DFT results

Ba3InCrO6 (R-3c) (temperature: 1600) was studied in PET-OMat, by classical dynamics at 300 K, where its linear thermal expansion coefficient at 300 K from molecular dynamics with a universal interatomic potential equals 15.8 ppm/K.

Al1 O6 Sb1 Sr2 (Fm3̄m) (temperature: 1600) was studied in PET-MAD, by classical dynamics at 300 K, where its linear thermal expansion coefficient at 300 K from molecular dynamics with a universal interatomic potential equals 12.3 ppm/K.

SrGa4 (I4/mmm) (temperature: 1200) was studied in PET-MAD, by classical dynamics at 300 K, where its linear thermal expansion coefficient at 300 K from molecular dynamics with a universal interatomic potential equals 24.7 ppm/K.

Ta2B (I4/mcm) (temperature: 1600) was studied in PET-MAD, by classical dynamics at 300 K, where its linear thermal expansion coefficient at 300 K from molecular dynamics with a universal interatomic potential equals 5.5 ppm/K.

Within PET-MAD, by classical dynamics at 300 K, Sb2 Sc3 Se1 (Immm) (temperature: 1200) is found to have a linear thermal expansion coefficient at 300 K from molecular dynamics with a universal interatomic potential of 14.3 ppm/K.

Within PET-MAD, by classical dynamics at 300 K, Ag1 Cu1 (P4/nmm) (temperature: 800) is found to have a linear thermal expansion coefficient at 300 K from molecular dynamics with a universal interatomic potential of 22.9 ppm/K.

Hf3AlN (Cmcm) (temperature: 1200) was studied in PET-MAD, by classical dynamics at 300 K, where its linear thermal expansion coefficient at 300 K from molecular dynamics with a universal interatomic potential equals 9.2 ppm/K.